First-principles data

Compound & Symmetry & Case & Method & Remark & Highest-frequency Γ mode without LO–TO splitting [1/cm] \\
\hline
Ag$_4$SrSe$_2$I$_2$ & P4/mmm & - & GGA-PBEsol & without LO-TO splitting & 198 \\
LiInSe2 & P3m1 & - & GGA-PBEsol & without LO-TO splitting & 400 \\
Ge$_3$Si & P-6m2 & +1% axial strain in the [0001] direction & GFN1-xTB (tight binding) & without LO-TO splitting & 359 \\
NaLaZr2O6 & Amm2 & - & MACE-MPA-0 (machine-learned potential) & without LO-TO splitting & 775 \\